{"compound": "amorphous InGaZnO4 (a-InGaZnO4)", "system": "O atom (neighbours Ga at 1.91 Å (which has 5 O), Zn at 2.01 Å (5 O), In at 2.08 Å (4 O); 2.61 Å from the defect) at an O vacancy (charge 0; the missing O was bonded to 2 In, 1 Ga and 1 Zn; nearest metals In at 1.8 Å, Zn at 1.9 Å, Ga at 2.2 Å, In at 2.7 Å and Zn at 3.2 Å), broadened by 1 eV, energy scale aligned to the experimental peak of ZnO", "method": "r2SCAN with half a core hole", "remark": "such values missed their lab check; a learned potential made the glass", "O K-edge onset energy (σ = 0.25 Mb) [eV]": 531.06, "centroid energy of the O K-edge absorption spectrum between 528 and 548 eV [eV]": 538.61, "O K-edge XAS peak position (1st of 3 peaks) [eV]": 534.2, "O K-edge XAS peak position (peak 2 of 3) [eV]": 540.3, "O K-edge absorption peak energy (3rd of 3 peaks) [eV]": 545.1}